Calculated properties

DFT (r2SCAN) predicts that a neutral Cs vacancy in Cs2Pb2STe2 (space group C2/m, No. 12) (28-atom cell) has a maximum displacement of a host atom from its unrelaxed position of 0.512 Å.
DFT (r2SCAN) gives a neutral N interstitial in Hf2AgZn2 (space group P4/mbm, No. 127) (30-atom cell) a maximum displacement of a host atom from its unrelaxed position of 0.379 Å.
DFT (r2SCAN) gives a neutral H interstitial in MoPd4 (space group I4/m, No. 87) (30-atom cell) a maximum displacement of a host atom from its unrelaxed position of 0.056 Å.
r2SCAN+D3(BJ) predicts that the neutral Se self-interstitial in TaSn2S4Se2 (space group C2/m, No. 12) (27-atom cell) has a maximum displacement of a host atom from its unrelaxed position of 0.761 Å.
DFT (r2SCAN) gives a neutral B vacancy in NbPtB (space group Cmcm, No. 63) (30-atom cell) a maximum displacement of a host atom from its unrelaxed position of 0.087 Å.
DFT (r2SCAN) predicts that a neutral Cs interstitial in Cs2Cu3HfF12 (space group R-3m) (36-atom cell) (remark: not the ground state) has a maximum displacement of a host atom from its unrelaxed position of 1.520 Å.
DFT (r2SCAN) predicts that a neutral H interstitial in Sr6AgIn (space group C2/m, No. 12) (32-atom cell) has a maximum displacement of a host atom from its unrelaxed position of 0.195 Å.
DFT-PBEsol predicts that a neutral Cu-on-S antisite (5-fold site) in KThCuS3 (space group Cmcm, No. 63) (36-atom cell) has a maximum displacement of a host atom from its unrelaxed position of 0.180 Å.
DFT-PBEsol predicts that a neutral Ga interstitial in In2Ga5As6Sb (space group Cm) (42-atom cell) has a maximum displacement of a host atom from its unrelaxed position of 0.212 Å.
r2SCAN+rVV10 gives a neutral H interstitial in MnGeCl4 (space group C2/m, No. 12) (36-atom cell) a maximum displacement of a host atom from its unrelaxed position of 1.294 Å.
DFT-PBEsol predicts that a neutral N interstitial in CaAu2Zn5 (space group Immm, No. 71) (24-atom cell) has a maximum displacement of a host atom from its unrelaxed position of 0.412 Å.
DFT (r2SCAN) predicts that a neutral Pd interstitial in PdAu7 (space group Fm-3m) (32-atom cell) has a maximum displacement of a host atom from its unrelaxed position of 0.652 Å.
r2SCAN+D3(BJ) gives a neutral H interstitial in Ga8Te4SeS3 (space group Pm, No. 6) (32-atom cell) a maximum displacement of a host atom from its unrelaxed position of 0.489 Å.
DFT (r2SCAN) gives a neutral O interstitial in Ti5TaC5 (space group P-1, No. 2) (33-atom cell) a maximum displacement of a host atom from its unrelaxed position of 0.113 Å.
DFT (r2SCAN) gives the neutral B self-interstitial in chromium diboride (space group P6_3/mmc, No. 194) (48-atom cell) a maximum displacement of a host atom from its unrelaxed position of 0.081 Å.
DFT (r2SCAN) gives a neutral H interstitial in TaW2B4 (space group Immm, No. 71) (35-atom cell) a maximum displacement of a host atom from its unrelaxed position of 0.073 Å.
DFT-PBEsol predicts that a neutral Ar interstitial in ZnSn4 (space group C2/c, No. 15) (30-atom cell) has a maximum displacement of a host atom from its unrelaxed position of 2.897 Å.
r2SCAN+rVV10 gives a neutral Cu interstitial in MgMn2Cl6 (space group C2/m, No. 12) (36-atom cell) (remark: not the ground state) a maximum displacement of a host atom from its unrelaxed position of 0.309 Å.
DFT (r2SCAN) gives a neutral Ar interstitial in Sr2Ta5O9 (space group P4/mmm, No. 123) (32-atom cell) a maximum displacement of a host atom from its unrelaxed position of 0.785 Å.
DFT (r2SCAN) gives the neutral Ni self-interstitial in La2Ni4AgP3 (space group P-4m2, No. 115) (30-atom cell) a maximum displacement of a host atom from its unrelaxed position of 1.135 Å.
DFT-PBEsol gives a neutral Li interstitial in monazite-type calcium selenate (24-atom cell) a maximum displacement of a host atom from its unrelaxed position of 0.580 Å.
DFT (r2SCAN) predicts that the neutral P self-interstitial in La2Pd5P2 (space group P4/mmm, No. 123) (36-atom cell) has a maximum displacement of a host atom from its unrelaxed position of 1.053 Å.
DFT (r2SCAN) predicts that the neutral Bi self-interstitial in InBiSe2 (space group R3m, No. 160) (28-atom cell) has a maximum displacement of a host atom from its unrelaxed position of 2.236 Å.
DFT (r2SCAN) gives the neutral Ga self-interstitial in Hf2In4Ga (space group P4/mbm, No. 127) (28-atom cell) a maximum displacement of a host atom from its unrelaxed position of 0.322 Å.